tetragonal NiPd2Sc3 (P4/mmm), Co substitutional on Pd (CoPd), 1 in every 8 substituted by GGA-PBEsol -> density of states N(E) averaged over approximately EF ± 0.4 eV 0.689 states/eV per atom
monoclinic Sn6Ru5Fe (C2/m) by PET-OMat-S (machine-learned potential) -> B0 131 GPa